DFT results

crystal; case; functional; remark; result
Ir(100) with adsorbed CHCC; -; RPBE//rev-vdW-DF2; the same calculation in rev-vdW-DF2 missed its lab check; formation energy relative to CH4(g) and H2(g) 4.75 eV
OOH on the (0001) face of ruthenium precovered by N,N′-dimethylacetamidinate at 3.1 per nm²; 1.59 nm² cell, Me-amd: N,N'-dimethylacetamidinate; rev-vdW-DF2; "this method missed its lab check on clean surfaces; an adsorbed state may be short-lived"; formation energy relative to H2O(g) and H2(g) 2.91 eV
Al(Me-amd)Cl adsorbed on Al/Ru-terminated RuAl(110); Me-amd: N,N'-dimethylacetamidinate; RPBE//rev-vdW-DF2; the same calculation in rev-vdW-DF2 missed its lab check; ΔE_f (vs. Al(s), CH4(g), NH3(g), HCl(g), H2(g)) 2.55 eV
O vacancy near the interface of HfO2/SiO2 on Si(001) (model 2); 1.0 Å into the amorphous SiO2 from interface 3, the second interface of SiO2 with HfO2, at a site bonded to 2 Si, Fermi level at the VBM of Si, against O2 molecules; HISS; "one site in one model; not checked against measurements"; "defect formation energy E_f for q = +1 6.52 eV; defect formation energy E_f for q = 0 6.09 eV"
HCO adsorbed on Rh(211) precovered with 1.7 (EtCp) per nm²; 1.78 nm² cell; RPBE//rev-vdW-DF2; the same calculation in rev-vdW-DF2 missed its lab check on clean surfaces; formation energy w.r.t. CH4(g) + H2O(g) + H2(g) 1.53 eV
Cu(CH3C(O)CHC(CH2)O)(P(CH3)3) adsorbed on Al/Cu-terminated η2-CuAl(001) (axes b < c < a); -; optB88-vdW//rev-vdW-DF2; "the same calculation in rev-vdW-DF2 missed its lab check; a bond is so stretched that an adsorbate may be little more than its pieces"; ΔE_f (vs. Cu(s), CH4(g), H2O(g), PH3(g), H2(g)) 2.81 eV
SiH3 adsorbed on the (321) face of molybdenum with an existing adlayer of 1.8 acac/nm²; 1.67 nm² cell, acac: acetylacetonate; optB88-vdW//rev-vdW-DF2; "the same calculation in rev-vdW-DF2 missed its lab check on clean surfaces; the layer has a lower arrangement that the search missed"; formation energy relative to SiH4(g) and H2(g) -2.40 eV
C interstitial near the nitrided SiO2/4H-SiC interface on the polar (0001) and (000-1) faces; 0.6 Å into the amorphous SiO2 from interface 2, the C face, (000-1), of 4H-SiC against nitrided SiO2, bonded to 1 C + 1 O at charge +2, bonded to 1 C + 1 O + 1 Si at charge -2, Fermi level at the VBM of 4H-SiC, against graphite; HSE06; "one site in one model; includes a wider rearrangement of the stack; not checked against measurements"; "defect formation energy E_f for q = +1 2.24 eV; defect formation energy E_f for q = 0 2.22 eV"
SiH2Cl adsorbed on the Ni/Si-terminated (111) surface of NiSi precovered with 1.9 dmap per nm²; 1.54 nm² cell, dmap: 1-dimethylamino-2-propoxide; rev-vdW-DF2; "this method missed its lab check on clean surfaces; the layer has a lower arrangement that the search missed"; formation energy w.r.t. SiH4(g) + HCl(g) + H2(g) -1.71 eV
adsorbed Zr(CH3)Br3 on the Al-terminated ZrAl3(110) slab in the D0₂₃ structure; -; r2SCAN+rVV10//rev-vdW-DF2; the same calculation in rev-vdW-DF2 missed its lab check; ΔE_f [Zr(s), HBr(g), CH4(g), H2(g) reference] -6.42 eV
SiH2CH3 surface species on C54-TiSi2(131) with Si and Ti in the outermost layer (axis lengths a < b < c); -; RPBE//rev-vdW-DF2; the same calculation in rev-vdW-DF2 missed its lab check; formation energy w.r.t. CH4(g) + SiH4(g) + H2(g) -0.54 eV
CH3CH(CH3)NC(CH3)N on the θ-CuAl2(101) surface terminated by Al and Cu; -; RPBE//rev-vdW-DF2; the same calculation in rev-vdW-DF2 missed its lab check; formation energy w.r.t. CH4(g) + NH3(g) + H2(g) 5.24 eV
NH2/ScSi(010) (Sc/Si-terminated, axis convention c < a < b); -; r2SCAN+rVV10//rev-vdW-DF2; the same calculation in rev-vdW-DF2 missed its lab check; formation energy relative to NH3(g) and H2(g) -1.45 eV
SiH2CH3 on Co/Si-terminated CoSi(100) with 0.6 iPr-dad nm⁻² preadsorbed; 1.56 nm² cell, iPr-dad: 1,4-diisopropyl-1,4-diazabutadiene; rev-vdW-DF2; this method missed its lab check on clean surfaces; formation energy w.r.t. CH4(g) + SiH4(g) + H2(g) -1.18 eV
SiH3SiH2* on Si-terminated Mo3Si(110) precovered by N(CH3)2* at 3.7 nm⁻²; lateral cell area: 1.35 nm²; optB88-vdW//rev-vdW-DF2; "the same calculation in rev-vdW-DF2 missed its lab check on clean surfaces; the layer rearranges into a higher form than its reference, and a lower one may exist; an adsorbate has partly split; the search may have missed a lower arrangement of the layer"; "formation energy relative to SiH4(g) and H2(g) -1.39 eV; change in adsorbate binding energy from the clean surface (positive = weakened, negative = strengthened) 0.27 eV"
near-interface N vacancy in SiO2/GaN(1-100); 1.8 Å into the GaN from interface 2, at a site bonded to 4 Ga, Fermi level at the VBM of GaN, against N2 molecules; HSE06; "one site in one model; the defect moves or rebonds away from this site; a charge may be bound only by the small cell; not checked against measurements"; defect formation energy E_f for q = +3 -2.93 eV